Calculations on In3Al2P4Sb (R3m) with r2SCAN yield a ρ_calc of 4.242 g/cm³, a ⟨d_NN⟩ of 2.481 Å, an a-axis length of 4.133 Å, a unit cell dimension c of 51.14 Å and a mean distance between the aluminum site and the 4 closest atoms of 2.454 Å.